First-principles data

When the ordered Ba1.5Sr1.5Mg (100) surface in Immm (8.9 Å film) is calculated with DFT-r2SCAN, the surface energy is 0.38 J/m2.
When the (100) face of Sc-Mn-Al compound ScMn2Al5 in I4/mmm (7.8 Å film) is calculated with PET-OMat-S (machine-learned potential), the surface energy is 1.56 J/m2.
We ran optB88-vdW on the (010) face of Rh-Pd compound RhPd5 in Cmmm (17.4 Å film) (remark: doubtful: it includes the strain energy of another functional's geometry) and found that its surface energy is 1.79 J/m2.
When the SrBiO2Cl (010) surface in P21/m (8.4 Å film) is calculated with r2SCAN+D4, the surface energy is 0.60 J/m2.
When the (100) surface of PtNi2Cu5 in I4/mmm (7.2 Å film) is calculated with DFT-r2SCAN, the surface energy is 2.01 J/m2.
When the (100) face of calcium palladium gallium germanide CaPd2GaGe in P4/nmm (8.3 Å film) is calculated with PET-OMAD-S (machine-learned potential), the surface energy is 0.99 J/m2.
We ran DFT-r2SCAN on the (001) surface of RhPt2 in I41/amd (11.6 Å film) and found that its surface energy is 2.45 J/m2.
We ran DFT-r2SCAN on the (11-20) face of scandium vanadium boride ScVB4 in P6/mmm (7.6 Å film) and found that its surface energy is 3.38 J/m2.
When the (11-20) surface of GeHfO3 in R3m (11.5 Å film) is calculated with DFT-PBEsol, the surface energy is 0.82 J/m2.
We ran r2SCAN+SOC on the (110) face of Sc-Pd-Cu compound Sc2PdCu2 in I4/mmm (11.6 Å film) (remark: doubtful: it includes the strain energy of another functional's geometry) and found that its surface energy is 1.37 J/m2.
When the (010) face of vanadium carbide V3C2 in Cmcm (9.3 Å film) is calculated with DFT-HSE06 (remark: doubtful: it includes the strain energy of another functional's geometry), the surface energy is 4.08 J/m2.
When the Y2Mo2Ge2C (100) surface in C2/m (4.6 Å film) is calculated with DFT-PBEsol, the surface energy is 2.44 J/m2.
When the (110) face of Hf-Ti-Pd-Cu compound HfTiPdCu in P4mm (4.5 Å film) is calculated with DFT-r2SCAN, the surface energy is 1.79 J/m2.
We ran DFT-r2SCAN on the (0001) face of magnesium vanadium oxide Mg3V2O8 in R-3m (4.6 Å film) and found that its surface energy is 2.11 J/m2.
When the (111) face of Cu-Sn compound CuSn2 in Fm-3m (11.1 Å film) is calculated with HSEsol (remark: doubtful: it includes the strain energy of another functional's geometry), the surface energy is 0.60 J/m2.
When the (100) surface of VWMoGe6 in Fmm2 (9.3 Å film) is calculated with DFT-r2SCAN, the surface energy is 1.69 J/m2.
We ran DFT-HSE06 on the (110) surface of YNb2Ru3 in P4/mmm (6.7 Å film) (remark: doubtful: it includes the strain energy of another functional's geometry) and found that its surface energy is 2.11 J/m2.
When the (001) face of lanthanum zinc oxide La4Zn2O in I4/mmm (14.6 Å film) is calculated with HSE12 (remark: doubtful: it includes the strain energy of another functional's geometry), the surface energy is 0.76 J/m2.
We ran r2SCAN+SOC on the (110) face of Ca-Zr-Ir compound CaZrIr2 in P4/mmm (9.1 Å film) and found that its surface energy is 1.69 J/m2.
We ran DFT-PBEsol on the (10-10) face of Au-Ag compound Au7Ag2 in P-31m (8.6 Å film) and found that its surface energy is 1.19 J/m2.
When the (100) surface of Cr3Al4 in I4/mmm (6.0 Å film) is calculated with PET-OMat-S (machine-learned potential), the surface energy is 2.06 J/m2.
We ran DFT-HSE06 on the (11-20) surface of Th2N2S in P-3m1 (8.0 Å film) and found that its surface energy is 1.26 J/m2.
We ran DFT-HSE06 on the La6GeTe5 (010) surface in C2/m (6.7 Å film) (remark: doubtful: it includes the strain energy of another functional's geometry) and found that its surface energy is 0.64 J/m2.
When the CaPSe3 (100) surface in P21/c (11.3 Å film) is calculated with PET-OMAD-S (machine-learned potential), the surface energy is 0.23 J/m2.
When the (010) surface of La3Al3Si in Imm2 (4.4 Å film) is calculated with r2SCAN+SOC (remark: doubtful: it includes the strain energy of another functional's geometry), the surface energy is 1.13 J/m2.
When the (100) face of Y-Pd compound Y3Pd2 in P4/mbm (11.5 Å film) is calculated with SevenNet-l3i5 (machine-learned potential), the surface energy is 0.77 J/m2.
We ran DFT-PBEsol on the (11-20) face of hafnium zirconium vanadium nitride Hf2ZrVN4 in R3m (4.7 Å film) and found that its surface energy is 2.83 J/m2.
When the (11-20) surface of NiBiTe in P3m1 (8.0 Å film) is calculated with DFT (LDA) (remark: doubtful: it includes the strain energy of another functional's geometry), the surface energy is 0.82 J/m2.
When the (11-20) surface of SrMg2Zn2In2 in R-3m (9.2 Å film) is calculated with r2SCAN+D3(BJ)+SOC (remark: doubtful: it includes the strain energy of another functional's geometry), the surface energy is 0.91 J/m2.
We ran DFT-r2SCAN on the (001) face of iron titanium oxide FeTi2O5 in Cmcm (5.0 Å film) and found that its surface energy is 1.41 J/m2.
When the (10-10) face of magnesium copper antimonide MgCuSb in P63mc (11.2 Å film) is calculated with PET-OMat-S (machine-learned potential), the surface energy is 0.79 J/m2.
We ran PET-OMat-S (machine-learned potential) on the (110) face of Mg-Zr-Pt compound Mg3ZrPt2 in Pmc21 (11.2 Å film) and found that its surface energy is 1.27 J/m2.